First-principles data

Q: What does r²SCAN+rVV10 give for the reaction O-SiH3* + N2H4 → O-SiH2(NHNH2)* + H2 (co-reactant's ligand exchange; following O-H* + SiH3(NiPr2) → O-SiH3* + HNiPr2; the grafted Si is bonded to one O of the surface) on SiO2(101) surface (α-cristobalite) bearing 4.9 OH/nm² as single silanols (1.63 nm² simulation cell) (remark: this method missed its lab check on barriers; a higher saddle may lie on the way)?
A: The activation barrier (from the adsorbed state) is 1.37 eV, the transition-state energy (relative to the separated reactants) is 0.40 eV and the reverse barrier (from the adsorbed products) is 1.39 eV.